Computed values

## AgHf2Zr [P4/mmm, tetragonal]
r²SCAN results
NN Hf–Ag separation: 2.99 Å
NN Hf–Zr separation: 3.13 Å

## O8Ra2Rh3 [P-1, triclinic]
r²SCAN results
E_f: -1.55 eV atom⁻¹

## La2LiS6U [P2_1/c, monoclinic]
r²SCAN results
me* (11° from [10−1]): 4.4 m_0
me* (23° from [101]): 13 m_0
me*[010]: 16 m_0

## K8Rh3O8 [C2/m]
r²SCAN results
atomic volume: 20.8 Å³/atom

## Cr5Ir [P4/mmm, tetragonal]
r²SCAN results
net magnetization: 0.50 μB/atom

## AgAlAuMn [F-43m, cubic]
r²SCAN results
imaginary part of the dielectric constant due to interband transitions at 3 eV: 13
imaginary part of the dielectric constant due to interband transitions at 5 eV: 6.4

## CeNa2O4Sr [P2/m, monoclinic]
r2SCAN + spin-orbit coupling results
spin-orbit-induced spin splitting in the valence band: 0.00 meV
coefficient α of the SOC-induced valence-band spin splitting: 0.00 eV Å
conduction-band spin splitting: 0.00 meV
conduction-band spin-splitting constant α: 0.00 eV Å

## LiGaW2O8 [P2/c]
r²SCAN results
hydrostatic pressure coefficient of the energy gap: 12.1 meV/GPa
calculated band-gap deformation potential dE_g/d ln V: -1.30 eV
calculated dE_g^dir/d ln V: -1.21 eV
B: 107 GPa

## CaSc3 [P-6m2]
r²SCAN results
spectral extent of optical hyperbolicity: 0.00 eV
average interband contribution to Im(ε) in the 800–2500 nm range: 32

## AgGe2Pd5 [Immm, orthorhombic]
r²SCAN results
g(EF): 0.34 per eV per atom

## Cd2PbSb2 [P-3m1, trigonal]
r2SCAN+rVV10 shifted to the HSE06 gap results
refractive index for 589 nm light polarised normal to the c axis: 4.94
refractive index n in the crystallographic c direction at λ = 589 nm: 7.18

## Rb2BiPaO6 [Fm-3m]
r²SCAN results
atomic volume: 15.8 Å³/atom

## FeMg2O6Sb [P2_1/m, monoclinic]
r2SCAN+U results
compression modulus: 179 GPa

## Sn6GeF16 [C2/c], 119Sn Mössbauer spectrum
r2SCAN+rVV10 results
⟨δ⟩ relative to CaSnO3 or SnO2: 3.71 mm/s

## Pt2Ag3Au4 [C2/m]
r²SCAN results
volume-normalised absorption cross-section of a small spherical particle in water over 400–700 nm: 21 μm²/μm³
volume-normalised absorption cross-section of a small spherical particle in water over 700–1350 nm: 4.5 μm²/μm³

## CaCuSe3Y [Cmcm, orthorhombic]
r2SCAN + spin-orbit coupling results
spin-orbit split-off energy: 0.20 eV
spin-orbit-induced spin splitting in the valence band: 0.00 meV
coefficient α of the SOC-induced valence-band spin splitting: 0.00 eV Å
conduction-band spin splitting: 0.00 meV
conduction-band spin-splitting constant α: 0.00 eV Å

## Ba3Cd2Sb4 [C2/m, monoclinic]
r2SCAN+rVV10 results
Vzz(Cd): 3.14 ×10²¹ V/m²
η of the EFG at Cd: 0.85

## Cs2Cu3HfF12 [R-3m]
r²SCAN results
net magnetization: 0.06 μB/atom

## Fe4InRh5 [P4/mmm, tetragonal]
r²SCAN results
average QTAIM atomic volume of Fe: 10.3 Å^3
average QTAIM atomic volume of Rh: 16.8 Å^3
average QTAIM atomic volume of In: 15.5 Å^3

## Cs3PaSe4 [Cmmm, orthorhombic]
HSE06 results
calculated minimum direct energy gap: 2.28 eV
calculated Eg^SOC: 1.97 eV
calculated minimum direct band gap with spin-orbit coupling: 2.04 eV

## Na2O4RbV [I-42m, tetragonal]
r²SCAN results
m* of holes parallel to the (001) plane: 5.4 m_0
hole effective mass along c: 13 m_0

## Pd4SbAs [Cmc21]
r²SCAN results
real part of the relative permittivity at 633 nm: -5.8
imaginary permittivity ε″ at 633 nm: 20

## La4Ag3Zn2 [P-3m1]
r²SCAN results
CIE 1976 lightness: 83
a* coordinate in CIELAB color space: -2
CIELAB yellow-blue coordinate b*: 8
CIELAB chroma C*: 8

## FeMgNpO6 [P-31c, trigonal]
r2SCAN+U results
net magnetization: 0.00 μB/atom

## Sr2CrF6 [P42/mnm]
r2SCAN+U results
D_calc: 3.73 g cm⁻³

## C8H24Cl2S2Sb2Sn [P2_1/c, monoclinic]
r2SCAN+rVV10 results
average net Bader charge per Sn atom: 1.76 e
average net Bader charge per C atom: -0.45 e
average net Bader charge per Sb atom: 1.74 e
average net Bader charge per H atom: 0.07 e
average net Bader charge per S atom: -0.91 e
average net Bader charge per Cl atom: -0.74 e

## Bi4SrTi3 [Fmmm, orthorhombic]
r2SCAN+rVV10 results
remark: metallic, and in good metals electrons carry most of the heat
bulk modulus divided by modulus of rigidity: 1.50
speed of longitudinal sound waves: 3.57 km s⁻¹
transverse wave speed cT: 2.12 km s⁻¹
Debye-averaged speed of sound: 2.35 km s⁻¹
Debye temperature θD: 239 K
κL,min: 0.51 W m-1 K-1

## BiGa5Sr5 [P-6m2, hexagonal]
r²SCAN results
atomic volume: 27.9 Å³/atom

## Ag6Al3Ca2 [R-3c, rhombohedral]
r²SCAN results
spectral extent of optical hyperbolicity: 0.00 eV
average interband contribution to Im(ε) in the 800–2500 nm range: 49

## B2LuOs3 [P6/mmm, hexagonal]
r²SCAN results
real part of the relative permittivity at 633 nm: -8.3
imaginary permittivity ε″ at 633 nm: 10

## Cu2Ni3Si2 [R-3m, rhombohedral]
r²SCAN results
E_f: -0.30 eV atom⁻¹

## O5OsRb3 [Cmcm, orthorhombic]
r²SCAN results
absolute local spin moment on Os including SOC: 0.30 μ_B